Relaxed structures from a DFT study of these cases:
- bis(cyclopentadienyl)cobalt adsorbed on a disordered RuO2 layer on Ru(0001), with 3.8 OH per nm² (a model of ruthenium's native oxide)
- the reaction CoCp2 → C10H9Co* + H* (by C-H scission, and then H2O leaves to the gas, taking the surface's OH with it; CoCp2 = bis(cyclopentadienyl)cobalt) on a disordered RuO2 layer on Ru(0001), with 3.8 OH per nm² (a model of ruthenium's native oxide)
- the reaction O-H* + CoCp2 → O-Co(C5H5)* + CpH (CoCp2 = bis(cyclopentadienyl)cobalt) on a disordered RuO2 layer on Ru(0001), with 3.8 OH per nm² (a model of ruthenium's native oxide)

They can include metastable forms and reference structures, such as a clean host or a free molecule. Learned potentials proposed many of the starting structures, and made any amorphous part.

A slab (C5CoH10O35Ru91, net moment 0.8 μB), relaxed in r2SCAN+rVV10 with the first 25 atoms held:
142
Lattice="13.485 0 0 -6.7425 11.6784 0 0 0 30" pbc="T T F"
Ru 1.348 0.779 6
Ru 4.045 0.779 6
Ru 6.742 0.779 6
Ru 9.439 0.779 6
Ru 12.136 0.779 6
Ru 0 3.114 6
Ru 2.697 3.114 6
Ru 5.394 3.114 6
Ru 8.091 3.114 6
Ru 10.788 3.114 6
Ru -1.349 5.45 6
Ru 1.348 5.45 6
Ru 4.045 5.45 6
Ru 6.742 5.45 6
Ru 9.439 5.45 6
Ru -2.697 7.786 6
Ru 0 7.786 6
Ru 2.697 7.786 6
Ru 5.394 7.786 6
Ru 8.091 7.786 6
Ru -4.046 10.121 6
Ru -1.349 10.121 6
Ru 1.348 10.121 6
Ru 4.045 10.121 6
Ru 6.742 10.121 6
Ru 5.385 1.564 8.027
Ru 1.344 3.899 8.029
Ru 6.744 3.875 8.045
Ru 9.423 3.874 8.029
Ru -2.677 6.224 8.022
Ru -0.021 6.243 8.038
Ru 8.082 6.244 8.04
Ru -4.042 8.545 8.047
Ru -1.352 8.565 8.047
Ru 1.349 8.565 8.034
Ru 6.747 8.558 8.018
Ru -5.37 10.916 8.038
Ru -2.708 10.893 8.037
Ru 0.017 1.538 8.063
Ru 10.778 1.533 8.08
Ru 2.671 1.563 8.071
Ru 8.101 1.552 8.08
Ru -1.36 3.894 8.057
Ru 4.043 3.902 8.057
Ru 2.726 6.238 8.051
Ru 5.399 6.222 8.06
Ru 4.071 8.597 8.072
Ru -0.004 10.896 8.058
Ru 2.716 10.885 8.101
Ru 5.392 10.903 8.053
Ru 9.433 5.422 10.022
Ru 1.344 5.526 10.029
Ru 6.673 0.75 10.1
Ru 12.18 0.84 10.147
Ru 4.039 0.867 10.111
Ru 5.38 3.09 10.114
Ru 10.742 3.085 10.066
Ru -0.021 3.179 10.069
Ru 2.621 3.172 10.139
Ru 6.763 5.395 10.093
Ru -2.696 7.72 10.093
Ru 5.428 7.719 10.148
Ru -0.025 7.799 10.114
Ru 2.771 7.798 10.101
Ru 8.158 7.787 10.14
Ru 1.244 10.027 10.137
Ru -3.968 10.055 10.117
Ru -1.305 10.13 10.135
Ru 6.828 10.221 10.051
Ru 1.316 0.819 10.236
Ru 9.425 0.855 10.234
Ru 8.107 3.036 10.174
Ru -1.301 5.441 10.185
Ru 4.088 5.467 10.151
Ru 4.245 10.076 10.285
O 2.587 10.745 11.387
O -0.64 4.239 11.759
O 8.895 2.172 11.894
O 9.466 5.068 11.922
O -2.8 9.796 11.861
O 6.519 0.558 12.01
O 4.011 1.311 11.992
O 12.101 1.25 12.043
O 1.164 6.045 11.996
O 2.279 3.458 12.103
O 6.723 5.057 12.084
O 5.625 7.495 12.077
O 2.966 7.944 12.08
O 8.438 7.631 12.16
O 5.106 10.043 12.239
O 1.355 1.044 12.263
Ru 6.831 8.976 12.253
Ru 4.16 3.252 12.395
O 4.113 5.298 12.375
Ru 6.558 11.445 12.37
Ru -3.892 11.502 12.366
Ru 1.657 9.335 12.643
Ru 6.975 2.36 12.655
Ru -2.202 5.42 12.726
Ru -0.319 7.437 12.673
Ru -3.034 7.944 12.667
Ru -0.864 10.368 12.75
O -5.396 10.283 12.948
Ru 0.843 4.48 13.139
Ru 8.154 5.786 13.171
Ru 2.631 6.431 13.251
O 10.95 3.626 13.418
Ru 5.71 6.062 13.453
O 5.392 2.702 13.624
O -1.463 8.645 13.605
O 10.335 0.78 13.828
O -0.57 5.765 13.782
O -3.458 6.413 13.837
O 1.253 7.808 13.813
O 0.722 10.528 13.761
O 8.029 3.923 13.851
O -2.435 11.242 13.872
Ru 11.975 2.06 13.96
Ru 9.428 2.489 14.017
O 0.12 2.994 13.965
H 4.595 0.461 14.107
H 7.804 0.455 14.061
O 12.887 0.266 14.328
O 7.714 1.424 14.273
O 7.165 6.945 14.347
O 4.203 6.988 14.481
O 2.247 4.872 14.588
H 6.256 4.189 14.906
O 5.565 4.869 14.943
Co 4.506 11.624 15.172
H 4.157 6.464 15.296
H 1.791 5.192 15.378
C 10.225 3.221 15.914
H 9.932 4.264 15.893
C 11.633 2.766 15.999
H -1.053 3.472 16.197
C 9.404 2.133 16.278
H 8.345 2.179 16.482
C 11.591 1.477 16.684
C 10.263 1.042 16.768
H 12.46 1.005 17.129
H 9.894 0.215 17.365

A slab (C5CoH10O35Ru91, net moment 2.1 μB), relaxed in r2SCAN+rVV10 with the first 25 atoms held:
142
Lattice="13.485 0 0 -6.7425 11.6784 0 0 0 30" pbc="T T F"
Ru 1.348 0.779 6
Ru 4.045 0.779 6
Ru 6.742 0.779 6
Ru 9.439 0.779 6
Ru 12.136 0.779 6
Ru 0 3.114 6
Ru 2.697 3.114 6
Ru 5.394 3.114 6
Ru 8.091 3.114 6
Ru 10.788 3.114 6
Ru -1.349 5.45 6
Ru 1.348 5.45 6
Ru 4.045 5.45 6
Ru 6.742 5.45 6
Ru 9.439 5.45 6
Ru -2.697 7.786 6
Ru 0 7.786 6
Ru 2.697 7.786 6
Ru 5.394 7.786 6
Ru 8.091 7.786 6
Ru -4.046 10.121 6
Ru -1.349 10.121 6
Ru 1.348 10.121 6
Ru 4.045 10.121 6
Ru 6.742 10.121 6
Ru 5.386 1.558 8.029
Ru 1.334 3.898 8.026
Ru 4.037 3.904 8.039
Ru 9.433 3.881 8.018
Ru -2.682 6.221 8.026
Ru -0.021 6.242 8.036
Ru -4.044 8.546 8.042
Ru -1.349 8.568 8.049
Ru 1.352 8.564 8.035
Ru 6.744 8.565 8.023
Ru -5.369 10.913 8.037
Ru -2.7 10.889 8.039
Ru 0.003 1.544 8.06
Ru 8.098 1.544 8.065
Ru 10.786 1.536 8.079
Ru 2.673 1.565 8.06
Ru -1.359 3.895 8.06
Ru 6.744 3.883 8.06
Ru 2.73 6.234 8.053
Ru 5.412 6.208 8.076
Ru 8.076 6.236 8.059
Ru 4.073 8.589 8.066
Ru -0.001 10.891 8.062
Ru 2.716 10.889 8.102
Ru 5.394 10.911 8.072
Ru 9.444 5.416 10.045
Ru 1.345 5.525 10.027
Ru 6.678 0.752 10.11
Ru 4.03 0.867 10.1
Ru 5.385 3.086 10.102
Ru 8.093 3.06 10.102
Ru 10.742 3.086 10.062
Ru -0.033 3.18 10.079
Ru 2.605 3.164 10.12
Ru 6.776 5.353 10.15
Ru -2.69 7.732 10.085
Ru 5.432 7.699 10.149
Ru -0.019 7.798 10.113
Ru 2.779 7.794 10.096
Ru 8.171 7.782 10.138
Ru 1.251 10.025 10.145
Ru -3.983 10.064 10.112
Ru 6.833 10.215 10.059
Ru 1.308 0.812 10.163
Ru 12.169 0.814 10.183
Ru 9.431 0.851 10.201
Ru -1.306 5.44 10.19
Ru 4.103 5.455 10.159
Ru -1.299 10.128 10.155
Ru 4.247 10.051 10.275
O 2.612 10.769 11.378
O -0.588 4.288 11.789
O -2.767 9.84 11.832
O 8.848 2.172 11.932
O 6.544 0.583 12.032
O 3.955 1.304 11.974
O 9.539 5.068 11.961
O 1.208 6.118 11.987
O 5.732 7.377 12.043
O 2.249 3.47 12.092
O 8.474 7.635 12.138
O 3.007 7.982 12.066
O 1.239 0.946 12.191
O 11.822 1.082 12.155
O 5.085 9.935 12.236
Ru 4.117 3.269 12.331
O 6.887 4.772 12.297
Ru 6.846 8.926 12.253
O 4.172 5.288 12.387
Ru -3.945 11.485 12.36
Ru 6.81 2.487 12.455
Ru 6.439 11.36 12.492
Ru -2.978 7.99 12.639
Ru -0.262 7.504 12.681
Ru 1.696 9.384 12.665
Ru -2.129 5.448 12.753
Ru -0.827 10.434 12.776
O -5.42 10.254 12.994
Ru 0.902 4.583 13.146
Ru 2.692 6.469 13.24
Ru 8.271 5.831 13.26
O 10.998 3.628 13.448
Ru 5.811 5.98 13.486
O 5.292 2.734 13.582
O -1.429 8.698 13.596
Ru 9.236 2.773 13.738
O -0.511 5.848 13.811
O -3.381 6.504 13.844
O 1.318 7.848 13.822
O 0.752 10.581 13.771
Ru 12.209 2.072 13.948
O -2.445 11.263 13.854
O 0.248 3.038 13.959
H 4.554 0.491 14.088
H 7.696 0.771 14.095
O 7.576 1.739 14.214
O 12.935 0.369 14.272
O 7.16 7.021 14.332
O 8.43 4.288 14.401
O 4.306 7.002 14.407
O 2.322 4.93 14.591
O 10.389 1.579 14.684
H 6.385 4.169 15.019
O 5.664 4.817 14.99
H 4.243 6.618 15.294
H 1.889 5.268 15.387
H -0.947 4.843 15.878
Co 11.224 2.302 16.146
H 9.957 4.938 16.547
C -1.428 4.213 16.613
C 10.694 4.275 16.975
H 0.218 2.836 17.284
C -0.817 3.137 17.349
C 10.447 3.24 17.917
C 11.67 2.551 18.176
H 9.486 3.003 18.348
H 11.809 1.728 18.859

A slab (C5CoH10O35Ru91, net moment 3.9 μB), relaxed in r2SCAN+rVV10 with the first 25 atoms held:
142
Lattice="13.485 0 0 -6.7425 11.6784 0 0 0 30" pbc="T T F"
Ru 1.348 0.779 6
Ru 4.045 0.779 6
Ru 6.742 0.779 6
Ru 9.44 0.779 6
Ru 12.136 0.779 6
Ru 0 3.114 6
Ru 2.697 3.114 6
Ru 5.394 3.114 6
Ru 8.091 3.114 6
Ru 10.788 3.114 6
Ru -1.348 5.45 6
Ru 1.348 5.45 6
Ru 4.045 5.45 6
Ru 6.742 5.45 6
Ru 9.44 5.45 6
Ru -2.697 7.786 6
Ru 0 7.786 6
Ru 2.697 7.786 6
Ru 5.394 7.786 6
Ru 8.091 7.786 6
Ru -4.045 10.121 6
Ru -1.348 10.121 6
Ru 1.348 10.121 6
Ru 4.045 10.121 6
Ru 6.742 10.121 6
Ru 5.386 1.561 8.028
Ru 1.334 3.899 8.03
Ru 4.038 3.902 8.041
Ru 9.432 3.882 8.02
Ru -2.681 6.22 8.027
Ru -0.023 6.241 8.04
Ru -4.043 8.548 8.04
Ru -1.347 8.569 8.048
Ru 1.351 8.564 8.036
Ru 6.745 8.563 8.018
Ru -5.368 10.914 8.035
Ru -2.699 10.89 8.039
Ru 0.003 1.55 8.064
Ru 8.1 1.544 8.066
Ru 10.783 1.535 8.078
Ru 2.674 1.567 8.062
Ru -1.358 3.896 8.063
Ru 6.747 3.883 8.06
Ru 2.729 6.233 8.052
Ru 5.412 6.208 8.073
Ru 8.078 6.235 8.058
Ru 4.072 8.59 8.063
Ru -0.001 10.891 8.062
Ru 2.716 10.886 8.099
Ru 5.393 10.911 8.067
Ru 1.344 5.528 10.032
Ru 6.832 10.216 10.049
Ru 6.679 0.755 10.104
Ru 4.032 0.872 10.103
Ru 5.396 3.086 10.107
Ru 8.099 3.052 10.113
Ru 10.738 3.086 10.062
Ru -0.035 3.183 10.087
Ru 2.604 3.163 10.128
Ru 6.779 5.358 10.147
Ru 9.449 5.42 10.052
Ru -2.689 7.737 10.081
Ru 5.434 7.701 10.138
Ru -0.021 7.796 10.112
Ru 2.779 7.795 10.091
Ru 8.173 7.783 10.132
Ru 1.252 10.025 10.146
Ru -3.985 10.07 10.107
Ru 1.31 0.815 10.162
Ru 12.166 0.81 10.173
Ru 9.427 0.854 10.208
Ru -1.31 5.444 10.201
Ru 4.102 5.459 10.157
Ru -1.297 10.127 10.159
Ru 4.251 10.051 10.274
O 2.615 10.769 11.376
O -0.638 4.295 11.823
O -2.745 9.855 11.824
O 8.891 2.155 11.901
O 6.57 0.591 12.028
O 3.97 1.321 11.975
O 9.558 5.094 11.978
O 1.194 6.125 11.986
O 5.722 7.397 12.032
O 11.817 1.064 12.138
O 2.248 3.481 12.097
O 8.484 7.654 12.126
O 2.997 7.99 12.062
O 1.259 0.961 12.19
Ru 6.853 8.932 12.244
O 5.098 9.942 12.231
Ru 4.12 3.29 12.328
O 6.876 4.808 12.272
O 4.161 5.308 12.375
Ru -3.925 11.496 12.355
Ru 6.85 2.489 12.465
Ru 6.474 11.36 12.461
Ru -2.984 8.018 12.64
Ru -0.266 7.522 12.692
Ru 1.702 9.401 12.672
Ru -2.126 5.52 12.777
Ru -0.817 10.445 12.78
O -5.402 10.258 12.981
Ru 0.892 4.592 13.16
Ru 8.249 5.856 13.25
Ru 2.679 6.479 13.236
Ru 5.785 6.006 13.468
O 5.31 2.757 13.568
O -1.431 8.717 13.607
O 10.979 3.738 13.667
Ru 9.141 2.82 13.796
O -0.499 5.88 13.838
O 1.317 7.865 13.826
O 0.76 10.597 13.781
Ru 12.252 2.019 13.878
O -3.409 6.554 13.862
O -2.433 11.281 13.853
O 0.275 3.029 13.978
H 4.568 0.512 14.078
H 7.713 0.754 14.114
O 7.549 1.716 14.246
O 12.945 0.351 14.26
O 7.155 7.048 14.311
O 8.29 4.354 14.442
O 4.291 7.029 14.399
O 10.442 1.602 14.565
O 2.334 4.932 14.583
H 6.406 4.255 15.025
O 5.64 4.853 14.98
H 4.237 6.636 15.282
H 1.917 5.258 15.391
Co 10.897 3.171 15.47
H -0.872 5.192 16.199
H 9.979 5.642 16.273
C -1.604 4.518 16.62
C 10.473 4.763 16.661
C -1.367 3.203 17.118
H -0.413 2.702 17.169
C 9.838 3.599 17.17
H 8.774 3.447 17.261
C 10.854 2.631 17.438
H 10.686 1.611 17.75

A slab (C10CoH16O35Ru91, net moment 4.9 μB), relaxed in r2SCAN+rVV10 with the first 25 atoms held:
153
Lattice="13.485 0 0 -6.7425 11.6784 0 0 0 30" pbc="T T F"
Ru 1.348 0.779 6
Ru 4.045 0.779 6
Ru 6.742 0.779 6
Ru 9.439 0.779 6
Ru 12.136 0.779 6
Ru 0 3.114 6
Ru 2.697 3.114 6
Ru 5.394 3.114 6
Ru 8.091 3.114 6
Ru 10.788 3.114 6
Ru -1.349 5.45 6
Ru 1.348 5.45 6
Ru 4.045 5.45 6
Ru 6.742 5.45 6
Ru 9.439 5.45 6
Ru -2.697 7.786 6
Ru 0 7.786 6
Ru 2.697 7.786 6
Ru 5.394 7.786 6
Ru 8.091 7.786 6
Ru -4.046 10.121 6
Ru -1.349 10.121 6
Ru 1.348 10.121 6
Ru 4.045 10.121 6
Ru 6.742 10.121 6
Ru 5.387 1.564 8.028
Ru 1.343 3.899 8.029
Ru 6.75 3.871 8.049
Ru 9.425 3.87 8.027
Ru -2.678 6.225 8.017
Ru -0.02 6.244 8.037
Ru 8.081 6.245 8.035
Ru -4.044 8.547 8.048
Ru -1.354 8.565 8.046
Ru 1.348 8.563 8.033
Ru 6.745 8.56 8.023
Ru -5.37 10.916 8.036
Ru -2.706 10.894 8.037
Ru 0.008 1.541 8.066
Ru 10.783 1.53 8.084
Ru 2.675 1.569 8.072
Ru 8.103 1.552 8.083
Ru -1.36 3.892 8.06
Ru 4.046 3.902 8.056
Ru 2.726 6.238 8.051
Ru 5.399 6.22 8.058
Ru 4.072 8.594 8.071
Ru -0.004 10.899 8.056
Ru 2.72 10.884 8.092
Ru 5.399 10.908 8.06
Ru 9.433 5.424 10.012
Ru 1.341 5.527 10.029
Ru 6.674 0.749 10.104
Ru 4.04 0.868 10.11
Ru 5.385 3.089 10.116
Ru 10.743 3.081 10.071
Ru -0.024 3.183 10.076
Ru 2.625 3.178 10.144
Ru 6.763 5.395 10.087
Ru 4.09 5.466 10.149
Ru -2.701 7.719 10.093
Ru -0.029 7.803 10.112
Ru 2.77 7.798 10.102
Ru 8.156 7.781 10.138
Ru 1.248 10.03 10.125
Ru -3.967 10.054 10.119
Ru -1.301 10.135 10.128
Ru 6.836 10.249 10.064
Ru 1.326 0.835 10.188
Ru 9.429 0.848 10.23
Ru 12.183 0.827 10.196
Ru 8.117 3.025 10.191
Ru -1.303 5.447 10.172
Ru 5.416 7.705 10.153
Ru 4.25 10.062 10.281
O 2.591 10.741 11.384
O -0.633 4.268 11.752
O 8.948 2.095 11.899
O 9.48 5.075 11.906
O -2.836 9.8 11.87
O 6.51 0.543 12.013
O 4.002 1.314 11.991
O 1.149 6.073 11.991
O 11.975 1.143 12.122
O 2.278 3.45 12.105
O 6.716 5.058 12.066
O 5.613 7.466 12.081
O 2.963 7.944 12.086
O 1.316 1.019 12.212
O 8.423 7.62 12.162
Ru 6.81 8.957 12.246
O 5.077 9.997 12.238
Ru 4.159 3.253 12.389
O 4.102 5.296 12.371
Ru 6.509 11.405 12.37
Ru -3.915 11.514 12.367
Ru 1.637 9.33 12.619
Ru 7.033 2.333 12.653
Ru -2.191 5.444 12.716
Ru -0.339 7.455 12.68
Ru -3.053 7.949 12.673
Ru -0.888 10.368 12.737
O -5.419 10.276 12.93
Ru 0.843 4.514 13.136
Ru 8.15 5.771 13.157
Ru 2.616 6.427 13.252
O 10.973 3.613 13.355
Ru 5.708 6.041 13.458
O 5.426 2.684 13.605
O -1.486 8.654 13.618
O 8.053 3.87 13.724
O 0.702 10.532 13.734
O -0.571 5.785 13.789
O -3.464 6.405 13.836
O 1.239 7.817 13.814
O 0.107 3.009 13.93
O -2.452 11.254 13.867
Ru 11.981 2.09 14.045
H 4.588 0.475 14.082
H 7.867 0.478 14.115
Ru 9.486 2.535 14.074
O 7.769 1.44 14.325
H 3.83 9.497 14.301
O 13.13 0.425 14.407
O 10.478 0.836 14.404
O 7.176 6.89 14.368
O 4.2 6.968 14.474
O 2.234 4.878 14.6
H 5.722 3.941 14.733
H 5.851 11.5 14.942
O 5.537 4.867 14.966
H 4.152 6.43 15.281
H 1.772 5.21 15.382
C 3.722 9.727 15.353
H 10.275 4.58 15.535
H 1.514 9.776 15.678
C 10.316 3.528 15.797
Co 10.345 0.028 16.04
C 11.584 2.783 16.034
H 5.866 9.842 16.009
C 2.509 9.875 16.082
C 4.817 9.966 16.236
C 9.242 2.766 16.29
H -1.017 3.35 16.314
H 8.222 3.115 16.386
C 11.201 1.669 16.948
C 9.792 1.658 17.096
C 2.844 10.272 17.394
C 4.27 10.337 17.488
H 11.912 1.266 17.655
H 9.242 1.278 17.947
H 2.147 10.503 18.184
H 4.831 10.621 18.366

A slab (C10CoH14O34Ru91, net moment 3.7 μB), relaxed in r2SCAN+rVV10 with the first 25 atoms held:
150
Lattice="13.485 0 0 -6.7425 11.6784 0 0 0 30" pbc="T T F"
Ru 1.348 0.779 6
Ru 4.045 0.779 6
Ru 6.742 0.779 6
Ru 9.439 0.779 6
Ru 12.136 0.779 6
Ru 0 3.114 6
Ru 2.697 3.114 6
Ru 5.394 3.114 6
Ru 8.091 3.114 6
Ru 10.788 3.114 6
Ru -1.349 5.45 6
Ru 1.348 5.45 6
Ru 4.045 5.45 6
Ru 6.742 5.45 6
Ru 9.439 5.45 6
Ru -2.697 7.786 6
Ru 0 7.786 6
Ru 2.697 7.786 6
Ru 5.394 7.786 6
Ru 8.091 7.786 6
Ru -4.046 10.121 6
Ru -1.349 10.121 6
Ru 1.348 10.121 6
Ru 4.045 10.121 6
Ru 6.742 10.121 6
Ru 5.376 1.55 8.032
Ru -1.35 3.896 8.049
Ru 1.352 3.89 8.046
Ru 6.738 3.874 8.045
Ru 9.432 3.877 8.01
Ru -2.675 6.228 8.018
Ru -0.019 6.241 8.035
Ru 2.727 6.24 8.046
Ru 8.083 6.247 8.034
Ru -4.045 8.547 8.04
Ru -1.349 8.572 8.046
Ru 1.355 8.571 8.034
Ru 6.741 8.556 8.023
Ru -5.381 10.919 8.036
Ru -2.704 10.905 8.04
Ru 0.003 1.547 8.068
Ru 8.099 1.547 8.075
Ru 10.792 1.54 8.056
Ru 2.681 1.577 8.092
Ru 4.024 3.903 8.057
Ru 5.399 6.23 8.057
Ru 4.081 8.588 8.079
Ru 0 10.892 8.051
Ru 2.709 10.882 8.094
Ru 5.395 10.918 8.074
Ru 9.457 5.437 10.018
Ru 1.342 5.524 10.024
Ru 6.668 0.755 10.125
Ru 5.434 3.081 10.079
Ru 10.712 3.058 10.057
Ru -0.041 3.19 10.089
Ru 4.097 5.443 10.148
Ru 6.783 5.38 10.065
Ru -2.696 7.735 10.084
Ru -0.015 7.799 10.102
Ru 2.772 7.795 10.101
Ru 8.16 7.775 10.134
Ru 1.247 10.038 10.14
Ru -4.013 10.078 10.084
Ru 6.819 10.255 10.066
Ru 1.32 0.828 10.189
Ru 9.455 0.835 10.178
Ru 12.187 0.819 10.195
Ru 4.025 0.894 10.171
Ru 8.097 3.06 10.153
Ru 2.625 3.195 10.21
Ru -1.316 5.452 10.174
Ru 5.413 7.69 10.187
Ru -1.303 10.132 10.153
Ru 4.241 10.059 10.28
O 2.602 10.784 11.382
O 9.494 2.418 11.714
O -0.659 4.285 11.785
O -2.754 9.851 11.763
O 9.594 5.126 11.928
O 6.42 0.717 12.05
O 6.978 4.849 12.034
O 1.152 6.108 11.97
O 3.964 1.336 12.081
O 2.978 7.964 12.078
O 1.288 0.981 12.232
O 11.923 1.131 12.219
O 2.217 3.428 12.173
O 5.615 7.425 12.15
O 8.397 7.641 12.168
Ru 6.795 8.938 12.239
O 5.049 9.969 12.241
Ru 6.587 2.684 12.342
O 4.05 5.26 12.334
Ru -3.927 11.486 12.337
Ru 6.498 11.366 12.389
Ru -3.033 8.042 12.627
Ru 1.67 9.39 12.646
Ru 4.082 3.222 12.661
Ru -2.128 5.547 12.738
Ru -0.29 7.525 12.659
Ru -0.857 10.455 12.734
O -5.417 10.253 12.899
Ru 0.814 4.584 13.146
Ru 8.278 5.818 13.211
Ru 2.614 6.44 13.225
Ru 5.769 5.817 13.268
Ru 9.396 2.807 13.624
O -1.45 8.72 13.561
H 7.774 0.805 13.742
O 5.675 3.773 13.709
O 11.078 3.883 13.698
O 0.732 10.623 13.72
Ru 12.022 2.139 13.832
O -0.52 5.9 13.816
O -3.428 6.555 13.84
O 1.281 7.864 13.816
O -2.547 11.078 13.834
O 7.706 1.767 13.91
O 0.112 3.022 14.012
H 4.406 0.258 14.23
O 8.411 4.191 14.228
O 12.903 0.323 14.4
O 7.031 6.632 14.439
O 4.28 6.788 14.386
H 4.505 7.729 14.365
C 3.791 2.397 14.552
O 2.122 5.002 14.657
O 10.433 1.771 14.769
H 5.457 11.476 14.801
H 1.603 2.345 15.012
H 5.938 1.902 15.074
C 4.884 1.783 15.288
C 2.604 2.02 15.257
H 1.59 5.477 15.313
H 4.099 5.626 16.016
C 4.35 0.981 16.349
C 2.935 1.145 16.334
Co 3.904 2.891 16.609
H 6.281 4.308 16.804
C 4.137 4.912 16.825
H 4.925 0.393 17.048
H 2.232 0.712 17.029
C 5.301 4.216 17.251
H 2.005 4.732 17.489
C 3.037 4.437 17.596
C 4.926 3.322 18.299
C 3.523 3.46 18.513
H 5.578 2.622 18.799
H 2.928 2.889 19.21
